Simulation summary

When CrIr (11-20) (space group P-6m2) (9.3-Å-thick slab) is calculated with DFT-PBEsol, the surface formation energy is 3.43 J/m². When the point defect Va_S× (site 4 of 4) in MnS2 (space group Pm) (24-atom supercell) is calculated with PBEsol+DMFT, the highest long-lived on-site d-electron moment in the paramagnetic (PM) phase is 2.931 Bohr magnetons and the highest instantaneous on-site magnetic moment of the d electrons is 3.236 Bohr magnetons. When Ta2Mo (110) (space group I4/mmm) (4.5-Å-thick slab) is calculated with DFT-r2SCAN, the workfunction is 4.59 eV. When a sheet of Ga4Se3S (space group Cm) (2 layers) is calculated with HSE06@PBE (remark: doubtful), the electron affinity is 3.61 eV. When Co2IrNi3GeSi5 (space group Pmm2) is calculated with revTPSS, the total magnetic moment per atom is 0.08 μB/atom. When a neutral Pt vacancy (next to 2 Ag and 8 Pt) in Pt8Ag (space group I4/mmm) (27-atom cell) is calculated with DFT-r2SCAN, the mean outward NN displacement Δr around the defect is -0.069 Å and the maximum host-atom displacement Δr_max is 0.120 Å. We ran DFT-r2SCAN on KNa2P (100) (space group Pmmn) (4.9-Å-thick slab) and found that its electron affinity is 2.11 eV. When MnCo5 (101) (space group P4/mmm) (7.1-Å-thick slab) is calculated with DFT-PBEsol (remark: doubtful), the workfunction is 4.62 eV. We ran DFT-r2SCAN on the (001) surface of CrCoP (space group Pnma) (6.6 Å film) (remark: doubtful) and found that its surface formation energy is 2.05 J/m². When As substituting for Si in ZrPd2Si2 (space group I4/mmm) (1 in 10) is calculated with DFT-PBEsol, the D(E) averaged from about 0.4 eV below to about 0.4 eV above E_F is 0.499 states/eV per atom. When Zr substituting for Hf in Hf2TiTaN (space group P4/mmm) (1 in 12) is calculated with SevenNet-0 (machine-learned potential), the substitutional energy is 0.11 eV. We ran DFT-r2SCAN on BaSr3S4 (space group P4/mmm) and found that its computed direct band gap is 2.741 eV. We ran DFT-r2SCAN on ScTaN2 (11-20) (space group P6_3/mmc) (6.1-Å-thick slab) (remark: doubtful: the gap is so narrow that the bands may be crossed or inverted) and found that its computed E_g is 0.04 eV. When MoIr2 (010) (space group Cmcm) (14.3-Å-thick slab) is calculated with MS-B86bl (remark: doubtful: it includes the strain energy of another functional's geometry), the surface formation energy is 3.48 J/m². We ran DFT-PBEsol on orthorhombic LaTiO3 (space group Pnma) and found that its D(E) averaged from about 0.4 eV below to about 0.4 eV above E_F is 0.466 states/eV per atom. We ran DFT-PBEsol on Zr4CN2 (space group Imma) and found that its D(E) averaged from about 0.4 eV below to about 0.4 eV above E_F is 0.325 states/eV per atom and its mixing enthalpy with respect to Cmmm Zr4N3 and Cmmm Zr4C3 is -17.12 meV/atom.